Simulation summary

Within r²SCAN+rVV10, tetragonal Ba2BiGe2 (P4/mbm, no. 127) is found to have a Bi 6s electron count per atom (filled states) of 1.9, a mean energy of the filled bismuth 6s states measured from the Fermi level of -10.68 eV, a Bi 6p electron count per atom (filled states) of 3.7 and a mean energy of the filled bismuth 6p states measured from the Fermi level of -2.17 eV. Within r²SCAN+rVV10, tetragonal CeCuKTe4 (P4/nmm, no. 129) is found to have a K 3p electron count per atom (filled states) of 6.0, a mean energy of the filled potassium 3p states measured from the Fermi level of -14.38 eV, a Ce 5d electron count per atom (filled states) of 2.0, a Ce 4f electron count per atom (filled states) of 1.2, a mean energy of the filled cerium 4f states measured from the Fermi level of -0.52 eV and a Cu 3d electron count per atom (filled states) of 9.8. Cu3CdTi4O12 (Im-3) was studied in r²SCAN+U, where its Cu 3d electron count per atom (filled states) equals 9.2, its centroid of the occupied Cu 3d PDOS (E_VBM = 0) equals -3.38 eV, its Cd 4d electron count per atom (filled states) equals 10, its centroid of the occupied Cd 4d PDOS (E_VBM = 0) equals -7.29 eV, its Ti 3d electron count per atom (filled states) equals 1.9 and its centroid of the occupied Ti 3d PDOS (E_VBM = 0) equals -3.64 eV. Within DFT-r2SCAN, tetragonal LaNPtSi (P4/nmm, no. 129) is found to have a La 5d electron count per atom (filled states) of 1.7, a mean energy of the filled lanthanum 5d states measured from the Fermi level of -3.37 eV, a La 4f electron count per atom (filled states) of 0.2, a mean energy of the filled lanthanum 4f states measured from the Fermi level of -2.65 eV, a Pt 5d electron count per atom (filled states) of 8.9 and a mean energy of the filled platinum 5d states measured from the Fermi level of -4.82 eV. trigonal Bi2Pb5Te8 (P-3m1, no. 164) was studied in r²SCAN+rVV10, where its Pb 6s electron count per atom (filled states) equals 1.9, its centroid of the occupied Pb 6s PDOS (E_VBM = 0) equals -7.69 eV, its Pb 6p electron count per atom (filled states) equals 1.8, its Bi 6s electron count per atom (filled states) equals 2.0, its centroid of the occupied Bi 6s PDOS (E_VBM = 0) equals -10.90 eV and its Bi 6p electron count per atom (filled states) equals 2.6. orthorhombic scandium sesquiselenide (Fddd, no. 70) was studied in DFT-r2SCAN, where its Sc 3d electron count per atom (filled states) equals 1.6, its Se 4p electron count per atom (filled states) equals 4.7 and its centroid of the occupied Se 4p PDOS (E_VBM = 0) equals -2.34 eV. tetragonal CrGa2MnRh4 (P4/mmm, no. 123) was studied in DFT-r2SCAN, where its Ga 4s electron count per atom (filled states) equals 1.2, its mean energy of the filled gallium 4s states measured from the Fermi level equals -7.39 eV, its Ga 4p electron count per atom (filled states) equals 2.3 and its mean energy of the filled gallium 4p states measured from the Fermi level equals -4.01 eV. tetragonal Br4CrFr2 (I4/mmm, no. 139) was studied in r²SCAN+U+rVV10, where its Cr 3d electron count per atom (filled states) equals 4.6, its mean energy of the filled chromium 3d states measured from the Fermi level equals -2.61 eV, its Br 4p electron count per atom (filled states) equals 5.6 and its mean energy of the filled bromine 4p states measured from the Fermi level equals -3.53 eV. monoclinic CrO8P2Ra (C2/m, no. 12) was studied in r²SCAN+U, where its Cr 3d electron count per atom (filled states) equals 3.9, its centroid of the occupied Cr 3d PDOS (E_VBM = 0) equals -3.30 eV, its P 3p electron count per atom (filled states) equals 1.0, its centroid of the occupied P 3p PDOS (E_VBM = 0) equals -5.36 eV, its O 2p electron count per atom (filled states) equals 5.0 and its centroid of the occupied O 2p PDOS (E_VBM = 0) equals -3.19 eV. Within DFT-r2SCAN, rhombohedral O12TeTl6 (R-3, no. 148) is found to have a Tl 6s electron count per atom (filled states) of 0.8, a centroid of the occupied Tl 6s PDOS (E_VBM = 0) of -5.01 eV, a Tl 6p electron count per atom (filled states) of 0.7, a centroid of the occupied Tl 6p PDOS (E_VBM = 0) of -2.77 eV, a Te 5s electron count per atom (filled states) of 0.7 and a centroid of the occupied Te 5s PDOS (E_VBM = 0) of -9.08 eV. Within DFT-r2SCAN, Ti2AgAl3 (R-3m) is found to have a Ti 3d electron count per atom (filled states) of 2.9, a mean energy of the filled titanium 3d states measured from the Fermi level of -1.32 eV, an Ag 4d electron count per atom (filled states) of 9.7, a mean energy of the filled silver 4d states measured from the Fermi level of -6.37 eV, an Al 3p electron count per atom (filled states) of 2.6 and a mean energy of the filled aluminum 3p states measured from the Fermi level of -3.59 eV. Within DFT-r2SCAN, hexagonal BaMg2Pd3 (P6/mmm, no. 191) is found to have a Ba 5p electron count per atom (filled states) of 6.0, a mean energy of the filled barium 5p states measured from the Fermi level of -13.87 eV, a Pd 4d electron count per atom (filled states) of 9.6 and a mean energy of the filled palladium 4d states measured from the Fermi level of -2.91 eV. Within r²SCAN+U, monoclinic FeKO9S2 (P21/m, no. 11) is found to have a K 3p electron count per atom (filled states) of 6.0, a centroid of the occupied K 3p PDOS (E_VBM = 0) of -11.99 eV, a Fe 3d electron count per atom (filled states) of 5.7, a centroid of the occupied Fe 3d PDOS (E_VBM = 0) of -6.36 eV, a S 3p electron count per atom (filled states) of 1.2 and a centroid of the occupied S 3p PDOS (E_VBM = 0) of -7.35 eV. Within DFT-r2SCAN, cubic erbium ruthenate (Fd-3m, no. 227) is found to have an Er 5d electron count per atom (filled states) of 1.1, a centroid of the occupied Er 5d PDOS (E_VBM = 0) of -4.77 eV, a Ru 4d electron count per atom (filled states) of 5.8, a centroid of the occupied Ru 4d PDOS (E_VBM = 0) of -3.63 eV, an O 2p electron count per atom (filled states) of 4.9 and a centroid of the occupied O 2p PDOS (E_VBM = 0) of -4.34 eV. cubic B6Ce2Ni21 (Fm-3m, no. 225) was studied in DFT-r2SCAN, where its Ce 5d electron count per atom (filled states) equals 3.1, its mean energy of the filled cerium 5d states measured from the Fermi level equals -3.45 eV, its Ce 4f electron count per atom (filled states) equals 1.1, its mean energy of the filled cerium 4f states measured from the Fermi level equals -1.89 eV, its Ni 3d electron count per atom (filled states) equals 8.8 and its mean energy of the filled nickel 3d states measured from the Fermi level equals -2.14 eV. Within DFT-r2SCAN, tetragonal CuGa2PdY (I-4m2, no. 119) is found to have an Y 4d electron count per atom (filled states) of 1.9, a mean energy of the filled yttrium 4d states measured from the Fermi level of -2.28 eV, a Pd 4d electron count per atom (filled states) of 9.3, a mean energy of the filled palladium 4d states measured from the Fermi level of -3.50 eV, a Cu 3d electron count per atom (filled states) of 9.7 and a mean energy of the filled copper 3d states measured from the Fermi level of -3.17 eV. Within DFT-r2SCAN, orthorhombic Al5Y3 (Pnma, no. 62) is found to have an Y 4d electron count per atom (filled states) of 2.2, a mean energy of the filled yttrium 4d states measured from the Fermi level of -1.66 eV, an Al 3p electron count per atom (filled states) of 2.2 and a mean energy of the filled aluminum 3p states measured from the Fermi level of -2.48 eV. LaFeGe3 (I4mm) was studied in DFT-r2SCAN, where its La 5d electron count per atom (filled states) equals 2.2, its mean energy of the filled lanthanum 5d states measured from the Fermi level equals -3.03 eV, its La 4f electron count per atom (filled states) equals 0.2, its mean energy of the filled lanthanum 4f states measured from the Fermi level equals -1.60 eV, its Fe 3d electron count per atom (filled states) equals 6.9 and its mean energy of the filled iron 3d states measured from the Fermi level equals -2.07 eV. orthorhombic AgPS (Pnma, no. 62) was studied in DFT-r2SCAN, where its Ag 4d electron count per atom (filled states) equals 9.8, its centroid of the occupied Ag 4d PDOS (E_VBM = 0) equals -4.27 eV, its P 3p electron count per atom (filled states) equals 3.2, its S 3p electron count per atom (filled states) equals 4.7 and its centroid of the occupied S 3p PDOS (E_VBM = 0) equals -3.89 eV. Within DFT-r2SCAN, tetragonal MgPd12Pt3 (P4/mmm, no. 123) is found to have a Pd 4d electron count per atom (filled states) of 9.3, a mean energy of the filled palladium 4d states measured from the Fermi level of -2.63 eV, a Pt 5d electron count per atom (filled states) of 9.0 and a mean energy of the filled platinum 5d states measured from the Fermi level of -2.94 eV. Within DFT-r2SCAN, monoclinic Pt6RhTi2 (C2/m, no. 12) is found to have a Ti 3d electron count per atom (filled states) of 2.8, a mean energy of the filled titanium 3d states measured from the Fermi level of -2.77 eV, a Rh 4d electron count per atom (filled states) of 8.3, a mean energy of the filled rhodium 4d states measured from the Fermi level of -2.89 eV, a Pt 5d electron count per atom (filled states) of 8.9 and a mean energy of the filled platinum 5d states measured from the Fermi level of -3.68 eV. Within r²SCAN+rVV10, triclinic C13H13BrCuN2O2 (P-1, no. 2) is found to have a N 2p electron count per atom (filled states) of 3.5, a centroid of the occupied N 2p PDOS (E_VBM = 0) of -5.47 eV, a H 1s electron count per atom (filled states) of 0.6, a centroid of the occupied H 1s PDOS (E_VBM = 0) of -5.94 eV, a Cu 3d electron count per atom (filled states) of 9.3 and a centroid of the occupied Cu 3d PDOS (E_VBM = 0) of -2.56 eV. Within DFT-r2SCAN, cubic CuPdTiZn (F-43m, no. 216) is found to have a Zn 3d electron count per atom (filled states) of 10 and a mean energy of the filled zinc 3d states measured from the Fermi level of -7.30 eV. tetragonal Ag15In4Sb (P4/mmm, no. 123) was studied in DFT-r2SCAN, where its Sb 5s electron count per atom (filled states) equals 1.8, its mean energy of the filled antimony 5s states measured from the Fermi level equals -9.39 eV, its Sb 5p electron count per atom (filled states) equals 3.8 and its mean energy of the filled antimony 5p states measured from the Fermi level equals -3.42 eV. tetragonal LaNi4Zn8 (I4/mmm, no. 139) was studied in DFT-r2SCAN, where its La 5d electron count per atom (filled states) equals 3.0, its mean energy of the filled lanthanum 5d states measured from the Fermi level equals -2.67 eV, its La 4f electron count per atom (filled states) equals 0.2, its mean energy of the filled lanthanum 4f states measured from the Fermi level equals -2.03 eV, its Ni 3d electron count per atom (filled states) equals 9.0 and its mean energy of the filled nickel 3d states measured from the Fermi level equals -1.76 eV. Within DFT-r2SCAN, trigonal Ba2RhSn6 (P-3m1, no. 164) is found to have a Ba 5p electron count per atom (filled states) of 5.9, a mean energy of the filled barium 5p states measured from the Fermi level of -14.03 eV, a Rh 4d electron count per atom (filled states) of 8.5, a mean energy of the filled rhodium 4d states measured from the Fermi level of -2.37 eV, a Sn 5s electron count per atom (filled states) of 1.6 and a mean energy of the filled tin 5s states measured from the Fermi level of -7.10 eV. Within r²SCAN+U+rVV10, K3Ag2NiBr9 (P21/m) is found to have a K 3p electron count per atom (filled states) of 6.0, a mean energy of the filled potassium 3p states measured from the Fermi level of -12.75 eV, an Ag 4d electron count per atom (filled states) of 9.6, a mean energy of the filled silver 4d states measured from the Fermi level of -3.67 eV, a Ni 3d electron count per atom (filled states) of 8.3 and a mean energy of the filled nickel 3d states measured from the Fermi level of -3.79 eV. Na2InTiS4 (P2/m) was studied in DFT-r2SCAN, where its In 5s electron count per atom (filled states) equals 0.9, its centroid of the occupied In 5s PDOS (E_VBM = 0) equals -7.12 eV, its In 5p electron count per atom (filled states) equals 1.6, its Ti 3d electron count per atom (filled states) equals 2.5, its centroid of the occupied Ti 3d PDOS (E_VBM = 0) equals -2.60 eV and its S 3p electron count per atom (filled states) equals 4.9. Within r²SCAN+U+rVV10, monoclinic I3LiMn (C2/m, no. 12) is found to have a Mn 3d electron count per atom (filled states) of 5.3, a centroid of the occupied Mn 3d PDOS (E_VBM = 0) of -3.60 eV, an I 5p electron count per atom (filled states) of 5.6 and a centroid of the occupied I 5p PDOS (E_VBM = 0) of -1.50 eV. orthorhombic Cr5GeRh6 (Immm, no. 71) was studied in DFT-r2SCAN, where its Cr 3d electron count per atom (filled states) equals 4.9, its mean energy of the filled chromium 3d states measured from the Fermi level equals -2.00 eV, its Rh 4d electron count per atom (filled states) equals 8.3, its mean energy of the filled rhodium 4d states measured from the Fermi level equals -2.88 eV, its Ge 4s electron count per atom (filled states) equals 1.4 and its mean energy of the filled germanium 4s states measured from the Fermi level equals -9.51 eV. BaYMn2O5 (P4/mmm) was studied in r²SCAN+U, where its Ba 5p electron count per atom (filled states) equals 5.9, its mean energy of the filled barium 5p states measured from the Fermi level equals -12.82 eV, its Y 4d electron count per atom (filled states) equals 1.2, its mean energy of the filled yttrium 4d states measured from the Fermi level equals -4.80 eV, its Mn 3d electron count per atom (filled states) equals 5.1 and its mean energy of the filled manganese 3d states measured from the Fermi level equals -4.03 eV. C14H21NO (P21) was studied in r²SCAN+rVV10, where its C 2p electron count per atom (filled states) equals 2.9, its centroid of the occupied C 2p PDOS (E_VBM = 0) equals -5.13 eV, its H 1s electron count per atom (filled states) equals 0.7, its centroid of the occupied H 1s PDOS (E_VBM = 0) equals -5.40 eV, its O 2p electron count per atom (filled states) equals 4.6 and its centroid of the occupied O 2p PDOS (E_VBM = 0) equals -3.88 eV.